DFT results

Crystal	System	Functional	Remark	Nuclear quadrupole coupling constant C_Q of ¹⁷O [MHz]
a-InGaZnO4 model prepared by cooling at 3 K/ps	O atom (bonded to 3 In and 1 Ga at 1.86 to 2.31 Å), defect-free, melt-quenched sample 1	r2SCAN with semicore states	such values missed their lab check; a learned potential made the glass	-1.88